At the rev-vdW-DF2//r2SCAN+rVV10 level, the reaction O-SiH3* + AcOH → O-SiH2(OAc)* + H2 (co-reactant's ligand exchange; following O-H* + SiH3(NiPr2) → O-SiH3* + HNiPr2; the grafted Si is bonded to one O of the surface) on OH-terminated α-cristobalite SiO₂(101) with 4.9 OH nm⁻² as single silanols (1.63 nm² supercell) (remark: not checked against measurements) shows a ΔE_ads of the pre-reaction complex (negative when bound) of -0.82 eV, an E_rxn (non-interacting reactants to non-interacting products) of -1.09 eV, a reaction energy ΔE at the best site sampled, with reactants and products at infinite separation of -1.33 eV, a reaction energy from isolated reactants to adsorbed products (before desorption) of -1.13 eV and an energy change on desorption of the product molecule (adsorbed → gas) of 0.04 eV.